Calculated properties

[r2SCAN+rVV10] tetragonal LiGaH4 (space group I41/amd, tetragonal): net magnetic moment μ = 0.00 μ_B/atom